Simulation summary

At the LDA level, an Oᵢ× center in V₂IrC (space group #194) (32-atom cell) shows a D(E) averaged from about 0.4 eV below to about 0.4 eV above E_F of 0.634 states/eV per atom. At the r2SCAN+SOC level, a V_Bi× center in Cs₂Lu₂Bi₂S (space group #139) (35-atom cell) shows a D(E) averaged from about 0.4 eV below to about 0.4 eV above E_F of 0.166 states/eV per atom. At the r2SCANh level, ordered Rb₀.₈K₀.₂F (space group #87) shows a calculated largest energy gap near the Fermi level of 7.387 eV and a calculated HOMO-LUMO gap of 7.387 eV. At the HSE06 level, a V_As× center (site 1 of 3) in Ca₂Pt₃CuAs₄ (space group #115) (30-atom cell, from the pure elements) (remark: doubtful: it includes the strain energy of another functional's geometry) shows a ΔE_f of 0.82 eV. According to PET-OMat-S (machine-learned potential), ordered Sr₁.₅Ca₀.₅AuZn₃ (space group #6) has a bulk modulus B of 32 GPa. At the LDA level, a (110)-oriented surface of MnCo₂Al₃ (space group #123) (8.0 Å film) shows a calculated band gap of 0.00 eV. According to HSE06+D3(BJ), a two-dimensional structure of UB₂O₆ (space group #5) (2 layers) has an ionization potential of 9.28 eV. According to r2SCAN+rVV10, a V_O× center (site 1 of 3) in SrSnO₃ (space group #11) (30-atom cell, from the pure elements) has a ΔE_f of 2.91 eV.